DFT results

Compound	Space group	System	Functional	Remark	Result
nickel monoaluminide (NiAl)	Pm-3m, no. 221	[001] step on the (110) surface, vicinal (320), terrace width = 10.1 Å, step height = 1 layer, unreconstructed, minimum-energy edge termination (PBEsol, midpoint μ), CN_min = 8 (Al), Al excess vs bulk + terraces = 0.5 atoms/period	r2SCAN+rVV10 on rescaled PBEsol geometries	this method missed its lab check	step formation energy per period (chemical potentials midway between the pure elements' limits) 301 meV; step formation energy per length (chemical potentials midway between the pure elements' limits) 105.4 meV/Å; step formation energy per period (Ni-rich, at pure Ni's chemical potential) 646 meV; step formation energy per period (Al-rich, at pure Al's chemical potential) -43 meV
RuAl	Pm-3m	step along [011] on the Al-ended (100) surface, unreconstructed, one layer high, from the vicinal (2 -1 1) surface with terraces 4.2 Å wide, third lowest-energy edge termination in PBEsol at midway chemical potentials, whose least coordinated atom is Ru with 8 neighbours, with 1 fewer Al atom per period than the crystal and its terraces would have	DFT-PBEsol	the same calculation in r2SCAN+rVV10 missed its lab check	step formation energy per period (chemical potentials midway between the pure elements' limits) 2365 meV; step formation energy per length (chemical potentials midway between the pure elements' limits) 561.6 meV/Å; step formation energy per period (Ru-rich, at pure Ru's chemical potential) 1751 meV; step formation energy per period (Al-rich, at pure Al's chemical potential) 2979 meV